BaAl2S4 in Ama2 was studied in an optimally tuned hybrid with spin-orbit coupling, where its computed VBM–CBM gap equals 5.66 eV. In the lab, BaAl2S4 (cubic, Pa-3) shows a band gap of 4.1 eV. U2RuSb4 in P-4m2 was studied in r2SCAN+rVV10, where its computed VBM–CBM gap equals 0.00 eV. Within DFT-PBE, Sc2HfO5 in Cmcm is found to have a computed VBM–CBM gap of 4.70 eV. Within DFT (r2SCAN), Bi2MnMgBa in P3m1 is found to have a computed VBM–CBM gap of 0.79 eV. FeRb2O3 in Cmcm was studied in r2SCAN+U, where its computed VBM–CBM gap equals 0.47 eV. PH5F2 in P1 was studied in r2SCAN+D4, where its computed VBM–CBM gap equals 5.97 eV. Within hybrid DFT (HSE06), SmTlTe2 in R-3m (remark: 4f levels left out) is found to have a computed VBM–CBM gap of 0.94 eV. NaAlTe2 in I4/mcm was studied in hybrid DFT (HSE06), where its computed VBM–CBM gap equals 2.02 eV. Within HSE06 with spin-orbit coupling, TlBO3 in R-3c is found to have a computed VBM–CBM gap of 2.32 eV. Li2HfO3 in C2/c was studied in DD-r2SCANH with spin-orbit coupling, where its computed VBM–CBM gap equals 7.31 eV. Within DFT (r2SCAN), LiFe3O5 in P1 is found to have a computed VBM–CBM gap of 2.04 eV. niobium(V) iodide (NbI5) in P6_3/mmc was studied in hybrid DFT (HSE06), where its computed VBM–CBM gap equals 1.78 eV. In the lab, NbI5 (phase not stated) shows a band gap of 1.0 eV. Within an optimally tuned hybrid with spin-orbit coupling, matlockite-type BaIF in P4/nmm is found to have a computed VBM–CBM gap of 6.10 eV. Mg2BiI in P-3m1 was studied in hybrid DFT (HSE06), where its computed VBM–CBM gap equals 1.24 eV. BiCaKF6 in P-6 was studied in hybrid DFT (HSE06), where its computed VBM–CBM gap equals 6.89 eV. Within DFT (r2SCAN), Rh3Ru4Sc8 in Pm-3m is found to have a computed VBM–CBM gap of 0.00 eV. VOF2 in P4mm was studied in HSE06+D3, where its computed VBM–CBM gap equals 3.65 eV. Within hybrid DFT (HSE06), RbSrCO3F in P-6m2 is found to have a computed VBM–CBM gap of 5.88 eV. Be3Cu2S4 in P-43m was studied in DFT-PBE, where its computed VBM–CBM gap equals 2.04 eV. Within DFT (r2SCAN), Co3CrO5(OH)3 in Pm is found to have a computed VBM–CBM gap of 0.45 eV. Within DFT-PBE, AlAgSiS4 in I-4 is found to have a computed VBM–CBM gap of 2.68 eV. Within hybrid DFT (HSE06), RbBa2Nb3O10 in Cmcm is found to have a computed VBM–CBM gap of 2.76 eV. Within hybrid DFT (HSE06), WGdBaNaO6 in F-43m is found to have a computed VBM–CBM gap of 3.86 eV. CoSiTe in P2_1/c was studied in hybrid DFT (HSE06), where its computed VBM–CBM gap equals 0.92 eV. Within hybrid DFT (HSE06), TlZnF3 in Pm-3m is found to have a computed VBM–CBM gap of 5.09 eV. InCo2CuTe4 in I-42m was studied in hybrid DFT (HSE06), where its computed VBM–CBM gap equals 1.98 eV. Within GW (G0W0 from HSE06), rock-salt SrO in Fm-3m (start: HSE06) is found to have a computed VBM–CBM gap of 6.07 eV. Experimentally, it has a band gap of 5.8 eV. Within r2SCANh, BiBaO2I in Cmcm is found to have a computed VBM–CBM gap of 4.07 eV. Within hybrid DFT (HSE06), HgAg2SiS4 in I-42m is found to have a computed VBM–CBM gap of 1.53 eV. Within DFT-PBE, IrYB in P4_2/mmc is found to have a computed VBM–CBM gap of 0.00 eV. Within DD-r2SCANH with spin-orbit coupling, Ni3Cs2Se4 in Fmmm is found to have a computed VBM–CBM gap of 2.00 eV. KMn2SnO6 in Cmcm was studied in DFT-PBE, where its computed VBM–CBM gap equals 0.16 eV.